DFT results

Within PBEsol (partly with r²SCAN force constants) + T-matrix and Boltzmann transport, substitutional Y on the In site (YIn) in cubic indium oxide (C2-symmetric In site, charge +2, no free-carrier scattering, 1e20 defects/cm³) (remark: the same calculation in r2SCAN missed its lab check on dopants that give free carriers; the defect's scattering is probably a little low) is found to have a phonon thermal conductivity at 200 K of 16.6 W/(m·K), a phonon thermal conductivity at 400 K of 8.12 W/(m·K) and a phonon thermal conductivity at 600 K of 5.61 W/(m·K).